Calculated properties

Task: estimate the optB88-vdW//r2SCAN+rVV10 result for the reaction OH* + BuSH → SBu* + H2O (BuSH = butanethiol) on non-crystalline HfO2 with 6.7 surface OH groups per square nanometer (supercell area of 1.19 nm²) (remark: not checked against measurements; one patch of a glass that a learned potential made).
Answer: adsorbed-product state energy with respect to the isolated reactants -1.03 eV, E(separated products) − E(separated reactants) -0.12 eV and product desorption energy 0.91 eV

Task: estimate the transition-state theory on optB88-vdW//r2SCAN+rVV10 result for the reaction Ru(acac)3 → RuC15H21O6* (in which its C bonds to the surface's O; Ru(acac)3 = tris(acetylacetonato)ruthenium) on hydroxylated monoclinic ZrO2(-111), with 4.5 bridging OH per nm² (1.33 nm² cell, gas at 10 Pa) (remark: r2SCAN+rVV10 missed its lab check on sticking probabilities; a lower, reacted state exists; crowded by its periodic images).
Answer: log10 of the rate constant from the adsorbed state in s⁻¹ at 250 °C 6.1

Task: estimate the rev-vdW-DF2//r2SCAN+rVV10 result for the reaction [C6H6N]* + Hf(NMe2)4 → NMe2* + [C6H6N]Hf(NMe2)3 (Hf(NMe2)4 = tetrakis(dimethylamido)hafnium) at a full inhibitor layer of aniline (bound by aniline → C6H6N* + ½ H2; 3.5 per nm²), less one molecule per cell, on W(110) surface covered by half a monolayer of oxygen on triply coordinated sites in a (2×1) pattern (supercell area of 1.70 nm²) (remark: not checked against measurements; from a constrained structure, not a true saddle).
Answer: E_TS relative to the separated reactants 1.27 eV and activation barrier from the adsorbed state 2.17 eV

Q: What does transition-state theory on optB88-vdW//r2SCAN+rVV10 give for H2 adsorbed on a full inhibitor layer of butyltrihydroxysilane (bound by Si(nBu)(OH)3 → SiC4H11O3* + ½ H2; 5.1 per nm²) on clean (0001) surface of ruthenium (supercell area 1.57 nm², p_gas = 10 Pa) (remark: r2SCAN+rVV10 missed its lab check on layers' densities and losses)?
A: The log10 of the fractional coverage of physisorbed or chemisorbed intact molecules in equilibrium with the gas at 250 °C, not counting reactions is -10.6.

Q: What does transition-state theory on HSE06-D3(BJ)//r2SCAN+rVV10 give for the reaction O-H* + Ru(dmbd)(CO)3 → O-Ru(CO)3(dmbd·H)* (Ru(dmbd)(CO)3 = tricarbonyl(2,3-dimethylbutadiene)ruthenium) on amorphous InGaZnO4 with 6.9 OH per nm² (1.16 nm² cell, gas at 10 Pa) (remark: r2SCAN+rVV10 missed its lab check on sticking probabilities; a lower path may exist; one patch of a glass that a learned potential made; the product can fall back, so it assumes a further step that takes 1 s; the slab has a lower form; with estimated vibrations)?
A: The common logarithm of the net per-site reaction rate in s⁻¹ at 150 °C, competition from other reactions ignored is -19.3, the common logarithm of the net per-site reaction rate in s⁻¹ at 250 °C, competition from other reactions ignored is -18.6, the common logarithm of the net per-site reaction rate in s⁻¹ at 350 °C, competition from other reactions ignored is -18.1 and the common logarithm of the net per-site reaction rate in s⁻¹ at 450 °C, competition from other reactions ignored is -17.7.

Task: estimate the transition-state theory on HSE06-D3(BJ)//r2SCAN+rVV10 result for the reaction Ru(CO)3(chd·H)* + H2 → Ru(CO)2(chd·H)(H2)* + CO on amorphous TiO2 with 4.1 OH per nm², carrying the product of O-H* + Ru(chd)(CO)3 → O-Ru(CO)3(chd·H)* (supercell area 1.46 nm², p_gas = 10 Pa) (remark: not checked against measurements; a lower path may exist; one patch of a glass that a learned potential made; the ligand could probably leave far faster unaided; with estimated vibrations).
Answer: log10 of the rate constant from the adsorbed state in s⁻¹ at 250 °C -1.1

Task: estimate the transition-state theory on r2SCAN+rVV10 result for the reaction C4H9S* + H2 → BuSH + H* at a full inhibitor layer of butanethiol (bound by BuSH → C4H9S* + H*; 5.1 per nm²) on pristine C54-TiSi2(001) (supercell area 1.57 nm², p_gas = 10 Pa) (remark: this method missed its lab check on layers' densities and losses; the slab has a lower form).
Answer: Arrhenius activation energy for desorption of the gaseous product at 250 °C 1.33 eV, log10 of the attempt frequency for desorption of the volatile product in s⁻¹ at 250 °C 18.1 and decadic logarithm of the rate constant for release of the gaseous product from the surface in s⁻¹ at 250 °C 5.3

Task: estimate the transition-state theory on optB88-vdW//r2SCAN+rVV10 result for the reaction MoO2(acac)* + H2 → MoHO2* + Hacac on Cu2O(100) with 5.6 bridging OH per nm² (a model of copper's native oxide), carrying the product of O-H* + MoO2(acac)2 → O-MoO2(acac)* + Hacac (supercell area 1.43 nm², p_gas = 10 Pa) (remark: not checked against measurements; the precursor's own reaction is doubtful).
Answer: common logarithm of the net per-site reaction rate in s⁻¹ at 150 °C, competition from other reactions ignored -11.3, common logarithm of the net per-site reaction rate in s⁻¹ at 250 °C, competition from other reactions ignored -8.4, common logarithm of the net per-site reaction rate in s⁻¹ at 350 °C, competition from other reactions ignored -6.6 and common logarithm of the net per-site reaction rate in s⁻¹ at 450 °C, competition from other reactions ignored -5.3

Q: What does transition-state theory on rev-vdW-DF2//r2SCAN+rVV10 give for the reaction O-H* + Ru(EtCp)2 → O-Ru(EtCp)* + EtCpH (Ru(EtCp)2 = bis(ethylcyclopentadienyl)ruthenium) at a full inhibitor layer of 1,3-dimethylimidazol-2-ylidene (bound by IMe + H* → C5H9N2*; 0.7 per nm²) on non-crystalline SiO2 with 4.1 surface OH groups per square nanometer (supercell area 1.45 nm², p_gas = 10 Pa) (remark: not checked against measurements; one patch of a glass that a learned potential made; the product can fall back, so it assumes a further step that takes 1 s; the slab has a lower form; with estimated vibrations)?
A: The common logarithm of the net per-site reaction rate in s⁻¹ at 150 °C, competition from other reactions ignored is -17.8, the common logarithm of the net per-site reaction rate in s⁻¹ at 250 °C, competition from other reactions ignored is -14.1 and the common logarithm of the net per-site reaction rate in s⁻¹ at 350 °C, competition from other reactions ignored is -12.2.

Q: What does transition-state theory on rev-vdW-DF2//r2SCAN+rVV10 give for the reaction Ru(dmpd)2 → Ru(dmpd)* + dmpd* (Ru(dmpd)2 = bis(2,4-dimethylpentadienyl)ruthenium) on clean (111) surface of copper (supercell area 1.48 nm², p_gas = 10 Pa) (remark: this method missed its lab check on sticking probabilities; crowded by its periodic images; from a constrained structure, not a true saddle; the product can fall back, so it assumes a further step that takes 1 s; with estimated vibrations)?
A: The common logarithm of the net per-site reaction rate in s⁻¹ at 150 °C, competition from other reactions ignored is -10.6, the common logarithm of the net per-site reaction rate in s⁻¹ at 250 °C, competition from other reactions ignored is -8.8, the common logarithm of the net per-site reaction rate in s⁻¹ at 350 °C, competition from other reactions ignored is -8.4 and the common logarithm of the net per-site reaction rate in s⁻¹ at 450 °C, competition from other reactions ignored is -9.1.

Q: What does r2SCAN+rVV10 give for a full inhibitor layer of (dimethylamino)trimethylsilane (bound by SiMe3(NMe2) → SiC4H12N* + CH3*) on pristine W-terminated WC(0001) surface (0.88 nm² periodic slab, molecular surface concentration 1.1 nm⁻²) (remark: another form of the layer is likelier; sensitive to the site; this form may be reached only by further steps)?
A: The mean d_Si-W at the adsorbate-surface interface is 2.68 angstrom, the mean d_N-W at the adsorbate-surface interface is 2.33 angstrom, the mean net Bader charge of the largest adsorbed fragment per molecule is -0.44 e and the Δμ per cell vs. the uninhibited surface (positive for positive end outward) is 0.86 e Å.

Q: What does transition-state theory on rev-vdW-DF2//r2SCAN+rVV10 give for the reaction C6H11O* + H* → C6H12O at a full inhibitor layer of 3-hexyne (bound by hexyne + H* → C6H11*; 2.8 per nm²) on OH-covered wurtzite CoO(0001) (5.7 bridging OH/nm²) as a model for the native oxide on Co (supercell area of 1.40 nm²) (remark: r2SCAN+rVV10 missed its lab check on layers' densities and losses; the saddle may be that of another motion; this method nearly closes the oxide's gap)?
A: The E_a(forward, 250 °C) in the Arrhenius rate law is 1.49 eV, the log10 of the first-order rate constant of the forward reaction in s⁻¹ at 250 °C is -0.7 and the base-10 logarithm of the reverse rate coefficient in s⁻¹ at 250 °C is 11.3.

Task: estimate the optB88-vdW//r2SCAN+rVV10 result for the reaction SiMe2(C2H4CF3)(NMe2) → C7H15F3NSi* + H* (by C-H scission, with the H going to the surface's N; SiMe2(C2H4CF3)(NMe2) = (dimethylamino)dimethyl(3,3,3-trifluoropropyl)silane) on clean TiN (100) facet (supercell area of 1.16 nm²) (remark: not checked against measurements).
Answer: reaction energy from the separated reactants to the adsorbed products, with the surface annealed -0.47 eV

Task: estimate the optB88-vdW//r2SCAN+rVV10 result for the reaction Mo(CO)6 → Mo(CO)5* + CO* at a full inhibitor layer of butanethiol (bound by BuSH → C4H9S* + ½ H2; 5.9 per nm²), less one molecule per cell, on clean (110) surface of molybdenum (supercell area of 1.54 nm²) (remark: not checked against measurements; the inhibitors move aside, over an unknown barrier; the top may be a constrained point on the way into the layer; the top of the way in, as none of the reaction's own was located).
Answer: E_TS relative to the separated reactants 0.99 eV and TS energy on the inhibited surface relative to that on the uninhibited surface, each at its best site 5.31 eV

Q: What does transition-state theory on HSE06-D3(BJ)//r2SCAN+rVV10 give for the reaction Mo(C6H6)* + H2 → Mo(H2)* + C6H6 (with the co-reactant's H-H bond parted) on AlN(0001), with NH2 on three in four of the top Al atoms and NH3 on the rest, carrying the product of Mo(C6H6)2 → Mo(C6H6)* + C6H6 (supercell area 1.00 nm², p_gas = 10 Pa) (remark: not checked against measurements; a lower path may exist; from a constrained structure, not a true saddle; its electronic state is in doubt; the polar slab has an unscreened field; the precursor's own reaction is doubtful; with estimated vibrations)?
A: The common logarithm of the net per-site reaction rate in s⁻¹ at 150 °C, competition from other reactions ignored is -8.6, the common logarithm of the net per-site reaction rate in s⁻¹ at 250 °C, competition from other reactions ignored is -6.1, the common logarithm of the net per-site reaction rate in s⁻¹ at 350 °C, competition from other reactions ignored is -4.4 and the common logarithm of the net per-site reaction rate in s⁻¹ at 450 °C, competition from other reactions ignored is -3.3.

Task: estimate the transition-state theory on r2SCAN+rVV10 result for the reaction [C4H9S]* + Ru(tmm)(CO)3 → [C4H9S]Ru(tmm)(CO)2* + CO (Ru(tmm)(CO)3 = tricarbonyl(trimethylenemethane)ruthenium) at a full inhibitor layer of butanethiol (bound by BuSH → C4H9S* + H*; 4.4 per nm²), less one molecule per cell, on bare NiSi(010), in the setting Pnma, whose b is the shortest axis (1.13 nm² cell, gas at 10 Pa) (remark: not checked against measurements; a spectator ligand has slipped on or left its metal; from a constrained structure, not a true saddle; other bonds change too; the product can fall back, so it assumes a further step that takes 1 s; the products lie above the transition state; the reference layer relaxed to a lower form; the slab has a lower form; with estimated vibrations).
Answer: common logarithm of the net per-site reaction rate in s⁻¹ at 150 °C, competition from other reactions ignored -28.8, common logarithm of the net per-site reaction rate in s⁻¹ at 250 °C, competition from other reactions ignored -24.9 and common logarithm of the net per-site reaction rate in s⁻¹ at 350 °C, competition from other reactions ignored -22.3